DFT results

With rVV10+U, we obtain for Br6 Rb2 W1 (Fm-3m, cubic) (on the lattice of Rb2UBr6) a density of electronic states g(E) within roughly 0.2 eV on either side of the Fermi level of 1.355 states/eV per atom.

With r2SCAN meta-GGA, we obtain for Co1 Ni2 Si4 (R-3m, rhombohedral) (on the lattice of CoNi2Ge4) a density of electronic states g(E) within roughly 0.2 eV on either side of the Fermi level of 0.427 states/eV per atom.

Calculations on Al5 Co2 Ta1 (I4/mmm, tetragonal) (at 1.5 GPa) with DFT-LDA yield a density of electronic states g(E) within roughly 0.2 eV on either side of the Fermi level of 0.213 states/eV per atom.

Calculations on Co1 Ir1 Lu2 (P4/mmm, tetragonal) (on the lattice of Sc2IrCo) with WC yield a density of electronic states g(E) within roughly 0.2 eV on either side of the Fermi level of 0.416 states/eV per atom and a mean Fermi speed of 4.816 10⁵ m/s.